At the BEEF-vdW level, the (10-11) surface of Pt2NiIn4 [R-3m] (10.9 Å film) (remark: doubtful: it includes the strain energy of another functional's geometry) shows a surface energy of 0.7 J/m².

At the HSE06 level, the monoclinic CrIrNi (010) surface [No. 11] (film thickness 8.3 Å) (remark: doubtful: it includes the strain energy of another functional's geometry) shows a surface energy of 2.6 J/m².

At the HSE06 level, the (10-10) surface of BaTlSb [P63mc] (16.7 Å film) (remark: doubtful: it includes the strain energy of another functional's geometry) shows a surface energy of 0.6 J/m².

According to PBEsol, the monoclinic Ag₂In₅Sn (010) surface [No. 8] (film thickness 6.4 Å) has a surface energy of 0.4 J/m².

At the PBEsol level, the tetragonal Ni₂AuIn₂ (100) surface [No. 127] (film thickness 6.9 Å) shows a surface energy of 1.6 J/m².

At the mBEEF level, the rhombohedral Ge₅Si₄C (11-20) surface [No. 160] (film thickness 3.8 Å) (remark: doubtful: it includes the strain energy of another functional's geometry) shows a surface energy of 0.8 J/m².

At the BEEF-vdW level, the hexagonal NaGeP (10-10) surface [No. 186] (film thickness 12.5 Å) (remark: doubtful: it includes the strain energy of another functional's geometry) shows a surface energy of 0.8 J/m².

According to HISS, the (100) surface of K2CN2 [C2/m] (10.9 Å film) (remark: doubtful: it includes the strain energy of another functional's geometry) has a surface energy of 0.5 J/m².

According to HSE06, the tetragonal LaPd₂GeSb (110) surface [No. 129] (film thickness 6.7 Å) (remark: doubtful: it includes the strain energy of another functional's geometry) has a surface energy of 1.2 J/m².

At the PET-OMat-S (machine-learned potential) level, the tetragonal VNi (001) surface [No. 129] (film thickness 10.8 Å) shows a surface energy of 3.1 J/m².

According to r2SCAN+rVV10, the monoclinic AgNiO₂ (100) surface [No. 12] (film thickness 5.2 Å) (remark: doubtful: it includes the strain energy of another functional's geometry) has a surface energy of 0.3 J/m².

According to HSE06, the rhombohedral ordered In₀.₆Ga₀.₄P₀.₂Sb₀.₈ (11-20) surface [No. 160] (film thickness 4.4 Å) (remark: doubtful: it includes the strain energy of another functional's geometry) has a surface energy of 0.3 J/m².

At the PBEsol level, the orthorhombic Sr₂SiO₄ (010) surface [No. 70] (film thickness 5.1 Å) shows a surface energy of 0.6 J/m².

According to HSE06, the rhombohedral Ta₂NbWC₃ (11-20) surface [No. 160] (film thickness 4.6 Å) (remark: doubtful: it includes the strain energy of another functional's geometry) has a surface energy of 3.3 J/m².

At the r2SCAN level, the (11-20) surface of Mo2CoNi2Si4 [P-3m1] (7.5 Å film) shows a surface energy of 1.9 J/m².

At the SevenNet-l3i5 (machine-learned potential) level, the triclinic MgTiO₃ (100) surface [No. 2] (film thickness 10.0 Å) shows a surface energy of 0.7 J/m².